DFT results

Al3Pt2Rh, (110) film, about 8 Å thick, with Cu for the outermost Al by DFT (r2SCAN) => workfunction 4.78 eV